Crystal	Symmetry	System	Theory	Remark	Result
VMnFeMg	P-43m	-	r²SCAN+rVV10	doubtful	net moment 1.0 μB per atom
BeCdHgSe<sub>3</sub>	P3m1, trigonal	-	PBEsol	doubtful: the gap is so narrow that the bands may be inverted	mean electron mass 0.04 electron masses
Zr<sub>4</sub>MoCo	I422, tetragonal	-	PET-OMat-S (machine-learned potential)	-	volume 20 Å³ per atom
Zn<sub>3</sub>STe<sub>2</sub>	Imm2, orthorhombic	-	PET-OMat-S (machine-learned potential)	without LO-TO splitting	top optical phonon 281 cm⁻¹
Ba<sub>3</sub>Be<sub>3</sub>As<sub>2</sub>PH<sub>3</sub>	R3, rhombohedral	+2.4% equibiaxial strain in (10-10), other strain components zero	PET-OMAD-S (machine-learned potential)	-	energy relative to the unstrained cell 8.074 meV/atom; mean in-plane stress, positive in tension 2.897 GPa
Fe<sub>5</sub>Co<sub>6</sub>In	Immm, orthorhombic	under biaxial strain of +0.8% in the (001) plane	HISS	-	density of states within about 0.4 eV of the Fermi level 0.170 states/eV per atom; spin polarisation near the Fermi level 26.52 %; largest spin moment on one atom 3.341 μB
bismuth monoiodide (BiI)	Pm-3m, cubic	-	rev-vdW-DF2	-	density of states within about 0.2 eV of the Fermi level 0.865 states/eV per atom; mean Fermi velocity 7.463 10⁵ m/s; energy relative to the C2/m structure 488.5 meV/atom
Zr<sub>2</sub>CoPdSi<sub>2</sub>	C2/m, monoclinic	-	HSE06	-	energy of formation -0.8 eV per atom
LiOsP<sub>2</sub>O<sub>6</sub>	R3m, rhombohedral	-	SevenNet-0 (machine-learned potential)	without LO-TO splitting	top optical phonon 797 cm⁻¹
Sn<sub>3</sub>Ge<sub>7</sub>Si<sub>2</sub>	Cm, monoclinic	under biaxial strain of -1% in the (010) plane	r2SCAN	-	density of states within about 0.4 eV of the Fermi level 0.077 states/eV per atom; energy relative to the unstrained cell 2.511 meV/atom; mean in-plane stress, positive in tension -1.530 GPa
Ag<sub>2</sub>CdZn<sub>3</sub>Ga<sub>2</sub>S<sub>8</sub>	P1, triclinic	+3% uniaxial deformation along [010], cell otherwise fixed	HSEsol	-	calculated smallest direct gap 2.447 eV
V<sub>3</sub>PtB<sub>4</sub>	Pmmm, orthorhombic	under biaxial strain of +1.5% in the (001) plane	r2SCAN	-	volume 10 Å³ per atom
La<sub>4</sub>CoAg<sub>2</sub>	C2/m, monoclinic	-	PBEsol	-	lattice constant a 12.81 Å; lattice constant b 5.015 Å; lattice constant c 6.084 Å; density 7.405 g/cm³; mean distance to the nearest neighbour 2.770 Å; β of the conventional cell 107.7 °
W<sub>4</sub>SeTe<sub>7</sub>	Pm, monoclinic	+2.4% [100] uniaxial strain	r²SCAN+rVV10	-	volume 26 Å³ per atom
Zr6RuIn2	P-62m	-	SevenNet-l3i5 (machine-learned potential)	-	shear modulus (Hill average) 12.14 GPa; Young's modulus (Hill average) 34.88 GPa; elastic constant C11 107.1 GPa; elastic constant C12 94.66 GPa; elastic constant C13 83.03 GPa; elastic constant C33 101.0 GPa
BaSrAu<sub>2</sub>S<sub>2</sub>F<sub>2</sub>	P4mm, tetragonal	-	TM	-	calculated smallest direct gap 0.553 eV
Ag<sub>5</sub>Li<sub>3</sub>	P4/mmm, tetragonal	-	v2-sregTM	-	density of states within about 0.2 eV of the Fermi level 0.344 states/eV per atom
iron metagermanate (FeGeO<sub>3</sub>)	Cmcm, orthorhombic	-	HSE06	-	net moment 0.8 μB per atom
Ti8MoWRh6	I4/mmm	-	PBEsol	-	calculated band gap 0.0 eV
LaPtPO	P4/nmm, tetragonal	-	MACE-MPA-0 (machine-learned potential)	doubtful: it relaxed to a cell whose proportions differ from the given one's by over 8%	energy of formation -2.0 eV per atom
AsAl<sub>4</sub>B<sub>3</sub>N<sub>8</sub>	P3m1, trigonal	-	r²SCAN+D3(BJ)	-	mean electron mass 0.74 electron masses
V<sub>2</sub>NbB<sub>4</sub>	Immm, orthorhombic	with the lattice vectors of Zr<sub>2</sub>NbB<sub>4</sub>	r2SCAN	-	density of states within about 0.2 eV of the Fermi level 0.507 states/eV per atom
PbZn<sub>3</sub>SSe<sub>3</sub>	Pmm2, orthorhombic	+1% [010] uniaxial strain	r2SCAN	-	volume 25 Å³ per atom
Cu<sub>2</sub>VCl<sub>6</sub>	R3, rhombohedral	-	r²SCAN+D3(BJ)	-	largest spin moment on one atom 1.599 μB
Ru<sub>5</sub>Ni<sub>2</sub>Si<sub>2</sub>Ge<sub>2</sub>	P3m1, trigonal	-	r2SCAN	-	density of states within about 0.4 eV of the Fermi level 0.721 states/eV per atom
K<sub>4</sub>Ag<sub>3</sub>AuZr<sub>2</sub>S<sub>8</sub>	C2, monoclinic	+0.8% [001] uniaxial strain	PBEsol	-	lattice constant a 11.82 Å; lattice constant b 11.88 Å; lattice constant c 7.176 Å; density 4.059 g/cm³; mean distance to the nearest neighbour 2.659 Å; shortest distance from S to its first shell of neighbours 2.417 Å
Hf<sub>3</sub>RuRh<sub>2</sub>	P4/mmm, tetragonal	-	r2SCAN	-	lattice constant a 3.261 Å; lattice constant c 9.587 Å; density 13.72 g/cm³; mean distance to the nearest neighbour 2.802 Å; shortest distance from Ru to its first shell of neighbours 2.804 Å; longest distance from Ru to its first shell of neighbours 2.804 Å
MgNi<sub>6</sub>As<sub>4</sub>	P-6m2, hexagonal	-	PET-OMat-S (machine-learned potential)	-	shear modulus (Hill average) 32.93 GPa; Young's modulus (Hill average) 91.42 GPa; elastic constant C11 195.1 GPa; elastic constant C12 120.8 GPa; elastic constant C13 105.1 GPa; elastic constant C33 178.5 GPa
SnSiFe6Ge4	P6/mmm	-	PBEsol	doubtful	density of states within about 0.4 eV of the Fermi level 0.919 states/eV per atom
Pd<sub>2</sub>Ge<sub>3</sub>	P6<sub>3</sub>/mmc, hexagonal	-	rVV10	-	volume 19 Å³ per atom
Ba6SnO8	Fm-3m	+3% biaxial strain in the (001) plane, other dimensions held	r2SCAN	-	mean in-plane stress, positive in tension 4.637 GPa
delafossite copper gallium oxide	R-3m, rhombohedral	under +2.25% shear between [1-100] and [0001]	r2SCAN	-	energy relative to the unstrained cell 0.541 meV/atom; shear stress 0.691 GPa